DFT results

[DFT (r2SCAN)] a-InGaZnO4, Zn atom (bonded to 4 O; 2.74 Å from the defect) at an O vacancy (charge +2; the missing O was bonded to 1 In and 3 Zn; nearest metals Zn at 2.0 Å, In at 2.2 Å, Zn at 2.4 Å, Zn at 2.7 Å and Zn at 3.3 Å) (remark: not checked against measurements; a learned potential made the glass; includes a lasting rearrangement of the glass; without the cell's charged background, about 0.2 eV higher per unit of positive charge; with the core hole its sign may differ): ΔEB(Zn 1s, initial state) with respect to the pristine-film Zn average = 0.12 eV, change in the atom's initial-state Zn 1s binding energy on introducing the defect = 0.00 eV